First-principles data

| Crystal | Method | Remark | Result |
|---|---|---|---|
| GaSe, doped with 10^18 cm⁻³ Cd, grown at 900 °C with anion share 1 | VASP (PBEsol) | - | log10 of the free hole concentration p in cm⁻³ 17.79; acceptor level measured from the valence-band edge 0.0635 eV; decimal logarithm of the compensation charge density in cm⁻³ 16.94; dopant chemical potential relative to saturation -0.110 eV |
| CuGaO$_{2}$ (dopant: Mg, doping density: 10^20.7/cm³, growth: 650 °C at anion share 0.6 and Cu share 1) | Our DFT code (r2SCAN) | - | log10 of the free hole concentration p in cm⁻³ 19.36; decimal logarithm of the compensation charge density in cm⁻³ 12.23 |
| 3C polytype of SiC containing 10^17 Al dopant atoms/cm³ after growth at 1600 °C with anion share 1 | VASP (PBEsol with hybrid band edges) | - | log10 of the free hole concentration p in cm⁻³ 16.98; decimal logarithm of the compensation charge density in cm⁻³ 14.08; decimal logarithm of the solubility in atoms per cubic centimetre 19.39; dopant chemical potential relative to saturation -1.17 eV |
| GaP grown in a hydrogen ambient (10^−1 bar, 850 °C, anion share 0.45) with Be at a doping level of 10^17.7 cm⁻³ and given a post-growth anneal at 550 °C | HSE (33% exact exchange) defect energies in mass action | - | log10 of the free hole concentration p in cm⁻³ 17.64; decimal logarithm of the compensation charge density in cm⁻³ 12.43 |
| Si, doped with 10^19.71 cm⁻³ Ga, grown at 1200 °C | Our DFT code (r2SCAN) | - | log10 of the free hole concentration p in cm⁻³ 19.71; dopant chemical potential relative to saturation -0.393 eV |
| 10^19.95 cm⁻³ Na-doped SnSe from growth at 700 °C and anion share 1 | VASP (PBEsol with hybrid band edges) | - | log10 of the free hole concentration p in cm⁻³ 20.01; acceptor level measured from the valence-band edge 0.00163 eV; dopant chemical potential relative to saturation -0.219 eV |
| Ge:Ga (N_Ga = 10^20.29 cm⁻³, T$_{growth}$ = 420 °C) | VASP (PBEsol with hybrid band edges) | - | log10 of the free hole concentration p in cm⁻³ 20.29; decimal logarithm of the compensation charge density in cm⁻³ 12.34 |
| Si with 28% Ge, doped with 10^19.45 cm⁻³ Ga, grown at 900 °C | VASP (PBEsol with hybrid band edges) | - | log10 of the free hole concentration p in cm⁻³ 19.45; acceptor level measured from the valence-band edge 0.0333 eV; dopant chemical potential relative to saturation -0.224 eV |
| ZnTe grown in a hydrogen ambient (10^−1 bar, 500 °C, anion share 0) with P at a doping level of 10^18 cm⁻³ and given a post-growth anneal at 450 °C | VASP (PBEsol) | - | log10 of the free hole concentration p in cm⁻³ 17.87; dopant chemical potential relative to saturation -0.538 eV |
| WS2, doped with 10^20.6 cm⁻³ Ta, grown at 1100 °C with anion share 0.8 | Our DFT code (r2SCAN) | - | log10 of the free hole concentration p in cm⁻³ 20.60; dopant chemical potential relative to saturation -0.167 eV |
| 3C-SiC, doped with 10^18.7 cm⁻³ Al, grown at 1600 °C with anion share 1 | VASP (PBEsol) | - | log10 of the free hole concentration p in cm⁻³ 18.55; decimal logarithm of the compensation charge density in cm⁻³ 14.19; dopant chemical potential relative to saturation -0.640 eV |
| GaAs, doped with 10^18.85 cm⁻³ Be, grown at 900 °C with anion share 0.5 | HSE (33% exact exchange) defect energies in mass action | - | log10 of the free hole concentration p in cm⁻³ 18.85; decimal logarithm of the compensation charge density in cm⁻³ 13.8; decimal logarithm of the solubility in atoms per cubic centimetre 20.14; dopant chemical potential relative to saturation -0.619 eV |
| hexagonal 4H-SiC with Ga at a doping level of 10^17 cm⁻³ (growth conditions: 1425 °C, anion share 0.3) | HSE06 defect energies in mass action | - | log10 of the free hole concentration p in cm⁻³ 15.61; decimal logarithm of the solubility in atoms per cubic centimetre 17.47; dopant chemical potential relative to saturation -0.269 eV |
| 10^20.5 cm⁻³ Cu-doped ZnTe from growth at 320 °C and anion share 1 | Our DFT code (r2SCAN) | - | log10 of the free hole concentration p in cm⁻³ 20.47; decimal logarithm of the compensation charge density in cm⁻³ 15.8; decimal logarithm of the solubility in atoms per cubic centimetre 19.76; dopant chemical potential relative to saturation 0.255 eV |
| carbon-doped GaP with a dopant concentration of 10^17.7 cm⁻³, annealed at 500 °C after growth at 700 °C, an anion share of 0.2 and a hydrogen pressure of 10^−2 bar | VASP (PBEsol with hybrid band edges) | - | log10 of the free hole concentration p in cm⁻³ 17.49; decimal logarithm of the compensation charge density in cm⁻³ 16.7; dopant chemical potential relative to saturation 1.17 eV |
| ZnTe with 10% CdTe, doped with 10^16.65 cm⁻³ P, grown at 800 °C with anion share 0.2 and 10^0 bar of hydrogen | VASP (PBEsol with hybrid band edges) | - | log10 of the free hole concentration p in cm⁻³ 16.68; acceptor level measured from the valence-band edge 0.0452 eV; decimal logarithm of the solubility in atoms per cubic centimetre 18.88; dopant chemical potential relative to saturation -0.930 eV |
| BAs grown in a hydrogen ambient (10^0 bar, 825 °C, anion share 0) with Si at a doping level of 10^18.9 cm⁻³ and given a post-growth anneal at 600 °C | Our DFT code (r2SCAN) | - | log10 of the free hole concentration p in cm⁻³ 18.90; decimal logarithm of the compensation charge density in cm⁻³ 14.53; dopant chemical potential relative to saturation -0.0303 eV |
| 10^17 cm⁻³ Tl-doped SnO from growth at 300 °C and anion share 1 | Our DFT code (r2SCAN) | - | log10 of the free hole concentration p in cm⁻³ 19.35; decimal logarithm of the solubility in atoms per cubic centimetre 19.32; dopant chemical potential relative to saturation -0.297 eV |
| GaAs grown in a hydrogen ambient (10^−1 bar, 700 °C, anion share 0.9) with Zn at a doping level of 10^20.1 cm⁻³ and given a post-growth anneal at 400 °C | VASP (PBEsol) | - | log10 of the free hole concentration p in cm⁻³ 20.10; acceptor level measured from the valence-band edge 0.0212 eV; decimal logarithm of the solubility in atoms per cubic centimetre 20.65; dopant chemical potential relative to saturation -0.299 eV |
| 1000 °C-grown GaP + 35% GaAs alloy (anion share 0.45, Zn dopant at 10^19.3 atoms/cm³) | Our DFT code (r2SCAN) | - | log10 of the free hole concentration p in cm⁻³ 19.30; acceptor level measured from the valence-band edge 0.0358 eV; dopant chemical potential relative to saturation -0.640 eV |
| SnS grown in a hydrogen ambient (10^−4 bar, 380 °C, anion share 1) with Na at a doping level of 10^19.4 cm⁻³ and given a post-growth anneal at 350 °C | HSE (33% exact exchange) defect energies in mass action | hydrogen from H2 or its compound with the anion, whichever gives it the lower chemical potential | log10 of the free hole concentration p in cm⁻³ 19.40; decimal logarithm of the compensation charge density in cm⁻³ 14.56; decimal logarithm of the solubility in atoms per cubic centimetre 19.37; dopant chemical potential relative to saturation 0.00776 eV |
| GaAs with 10% GaP, doped with 10^17.9 cm⁻³ C, grown at 850 °C with anion share 0.7 | Our DFT code (r2SCAN) | - | log10 of the free hole concentration p in cm⁻³ 17.84; decimal logarithm of the compensation charge density in cm⁻³ 14.9; dopant chemical potential relative to saturation 1.23 eV |
| niobium-doped MoS$_{2}$ containing 30 mol% WS$_{2}$, with a dopant concentration of 10^20.7 cm⁻³, after growth in 10^−4 bar of hydrogen at 1100 °C and anion share 0.75 followed by annealing at 675 °C | Our DFT code (r2SCAN) | hydrogen from H2 or its compound with the anion, whichever gives it the lower chemical potential | log10 of the free hole concentration p in cm⁻³ 20.70; acceptor level measured from the valence-band edge 0.102 eV; dopant chemical potential relative to saturation -0.113 eV |
| 10^18.1 cm⁻³ Si-doped GaSb from growth at 520 °C and anion share 0 | Our DFT code (r2SCAN) | - | log10 of the free hole concentration p in cm⁻³ 19.59; acceptor level measured from the valence-band edge 0.0101 eV; dopant chemical potential relative to saturation -0.574 eV |